DFT results

Crystal & Space group & Method & Remark & Result \\
\hline
C$_6$H$_8$N$_2$O$_6$ & #15 & r2SCAN+rVV10 & - & conduction-band density-of-states effective mass 7.4 m_e; CB effective density of states at 300 K 5.1e+20 per cm³; splitting between the lowest and second-lowest conduction bands 0.00 eV; hole eff. mass 16 m_e; density-of-states mass m$_d$* for holes 23 m_e; effective density of states for holes at T = 300 K 2.7e+21 per cm³ \\
NaPb2RhO6 & R3 & r²SCAN & - & Pb 6s PDOS per atom integrated over occupied states 1.2; occupied Pb 6s band center relative to the Fermi level -7.24 eV; Pb 6p PDOS per atom integrated over occupied states 0.9; occupied Pb 6p band center relative to the Fermi level -4.30 eV; Rh 4d PDOS per atom integrated over occupied states 7.0; occupied Rh 4d band center relative to the Fermi level -2.65 eV \\
Ca$_8$Mg$_2$Al & #44 & r²SCAN & - & plasma frequency ω$_p$ 2.34 eV; Fermi-surface rms average of v$_F$ 2.90 ×10⁵ m/s; interconnect figure of merit ρλ 28.2 ×10⁻¹⁶ Ω m²; minimum plasma frequency 2.12 eV; maximum Drude plasma frequency 2.61 eV; ρλ product along the best axis 23.4 ×10⁻¹⁶ Ω m² \\
Y$_4$Cu$_3$Zn & #47 & r²SCAN & - & spectral position of the reflectivity minimum 410 nm; reflectance at the dip minimum 33 % \\
Ir$_2$CrGe & #139 & r²SCAN & - & plasma frequency ω$_p$ 2.67 eV; Fermi-surface rms average of v$_F$ 3.63 ×10⁵ m/s; interconnect figure of merit ρλ 27.2 ×10⁻¹⁶ Ω m²; minimum plasma frequency 2.48 eV; maximum Drude plasma frequency 3.02 eV; ρλ product along the best axis 22.6 ×10⁻¹⁶ Ω m² \\
RbKZrO$_3$ & #15 & HSE & - & calculated band gap 4.96 eV \\
ScCoRuP$_2$ & #119 & r²SCAN & - & heat of formation -0.96 eV/atom \\
Sc$_4$RhCu$_2$Zn & #166 & r²SCAN & metallic, and in good metals electrons carry most of the heat & bulk/shear modulus ratio 2.28; v$_l$ 5.33 km s⁻¹; transverse acoustic velocity 2.81 km s⁻¹; average elastic wave velocity v$_m$ 3.14 km s⁻¹; Debye temp. 362 K; κ$_{ph}$,min 0.91 W/m-K \\
FeCo3 & P-1 & r²SCAN & - & DOS at the Fermi level 0.75 per eV per atom \\
CuNiSnS$_4$ & #74 & r²SCAN & - & atomic volume 18.3 Å3/atom \\
NiGe$_3$P$_4$ & #121 & r²SCAN & - & DOS at the Fermi level 0.010 per eV per atom \\
KTlSe & #11 & r2SCAN+rVV10 shifted to the HSE06 gap & - & calculated onset energy in excess of the band gap E$_g$ 0.24 eV; direct absorption onset at α = 10 μm⁻¹ 2.82 eV; absorption coefficient at 589 nm from direct transitions 0.00 per μm; ideal solar conversion efficiency of a 0.5 micron thick PV cell without phonon-assisted absorption 15.5 % \\
FrK$_2$H$_3$ & #164 & r2SCAN+rVV10 shifted to the HSE06 gap & - & direct absorption onset at α = 1 μm⁻¹ 3.34 eV; calculated onset energy in excess of the band gap E$_g$ 0.08 eV; direct absorption onset at α = 10 μm⁻¹ 4.09 eV; absorption coefficient at 589 nm from direct transitions 0.00 per μm; ideal solar conversion efficiency of a 0.5 micron thick PV cell without phonon-assisted absorption 2.1 % \\
Tl2Np2HfS6 & C2/m & r2SCAN+rVV10 & - & zz component of the Tl electric-field-gradient tensor in its principal axis system -7.11 ×10²¹ V/m²; EFG asymmetry parameter η at the Tl site 0.02; zz component of the Hf electric-field-gradient tensor in its principal axis system -1.42 ×10²¹ V/m²; EFG asymmetry parameter η at the Hf site 0.28; absolute value of the nuclear quadrupole coupling constant of hafnium 116 MHz; highest nuclear quadrupole resonance frequency of hafnium 24.6 MHz \\
Y$_6$SnAs$_3$S$_2$ & #12 & r²SCAN & - & volume-normalized absorption cross section of a small nanosphere in water (400–700 nm) 13 μm²/μm³; volume-normalized absorption cross section of a small nanosphere in water (700–1350 nm) 10 μm²/μm³ \\
Ti$_3$Ta$_2$MoB$_4$ & #38 & r²SCAN & - & elastic stiffness constant C$_{44}$ 190 GPa; elastic stiffness constant C$_{55}$ 187 GPa; elastic stiffness constant C$_{66}$ 204 GPa \\
ZrIr$_2$ & #141 & r²SCAN & - & elastic stiffness constant C$_{11}$ 397 GPa; elastic stiffness constant C$_{12}$ 190 GPa; elastic stiffness constant C$_{13}$ 175 GPa; elastic stiffness constant C$_{33}$ 379 GPa; elastic stiffness constant C$_{44}$ 115 GPa; elastic stiffness constant C$_{66}$ 171 GPa \\
Y10Al3Bi3 & P-62m & r²SCAN & - & Bi 6p PDOS per atom integrated over occupied states 3.7; occupied Bi 6p band center relative to the Fermi level -3.07 eV \\
Ba$_3$Ta$_2$S$_7$ & #139 & r2SCAN+rVV10 & - & shear modulus of elasticity 40.5 GPa; Young modulus 104 GPa; Poisson ratio 0.28; density ρ 5.66 g/cm^3; bulk modulus −V(∂P/∂V) 80.3 GPa; A$_U$ 0.55 \\
Pd$_3$PtBi$_2$ & #71 & r²SCAN & - & elastic stiffness constant C$_{11}$ 147 GPa; elastic stiffness constant C$_{12}$ 102 GPa; elastic stiffness constant C$_{13}$ 109 GPa; elastic stiffness constant C$_{22}$ 143 GPa; elastic stiffness constant C$_{23}$ 109 GPa; elastic stiffness constant C$_{33}$ 171 GPa \\
Ca2Ni4AsP3 & P-4m2 & r²SCAN & - & resistivity–mean free path product along the worst axis 19.7 ×10⁻¹⁶ Ω m² \\
CsMgPdF$_6$ & #74 & r²SCAN & - & valence-band separation E$_{v1}$ − E$_{v2}$ within the VBM spin channel 0.00 eV \\
Mg$_2$InSbO$_6$ & #146 & r²SCAN & - & elastic stiffness constant C$_{11}$ 296 GPa; elastic stiffness constant C$_{12}$ 121 GPa; elastic stiffness constant C$_{13}$ 99.9 GPa; elastic stiffness constant C$_{33}$ 271 GPa; elastic stiffness constant C$_{44}$ 86.2 GPa; elastic stiffness constant C$_{14}$ 7.0 GPa \\
Sr$_3$PdSn$_3$ & #12 & r²SCAN & - & DOS at the Fermi level 0.35 per eV per atom \\